First-principles data

Crystal; Symmetry; System; Method; Remark; Result
Ta₄Ge₃P; #5; -; DFT (PBEsol); doubtful: the cell and its end members may not have kept one structure; enthalpy of mixing ΔH_mix from the I41md end members TaGe and TaP 2.686 meV/atom
TiSiC2; R3m; -; SOGGA; -; "harmonic average of the effective mass of holes over crystal directions 1.353 m0; GH 59.47 GPa; polycrystalline Young's modulus (Hill) 161.7 GPa; C11 350.4 GPa; C12 117.3 GPa"
Mg₂RhAl₃; #166; -; vdW-DF-cx; -; density of states N(E) averaged over approximately EF ± 0.2 eV 0.331 states/eV per atom
In₂BiTe; #166; -; PET-OMat-S (machine-learned potential); -; cell volume per atom 31.3 Å^3/atom
CsLiSnBr₄Cl₂; #5; biaxially strained by -2% in the (001) plane; DFT (r2SCAN); -; calculated band-gap energy 2.66 eV
CuHg₂GaSe₂S₂; #1; -; PET-OMAD-S (machine-learned potential); -; B0 63 GPa
CsAcO₂; #194; -; DFT (PBEsol); doubtful; harmonic average of the effective mass of holes over crystal directions 1.947 m0
BeMg₃Te₄; #121; -; DFT (r2SCAN); -; harmonic average of the effective mass of holes over crystal directions 0.422 m0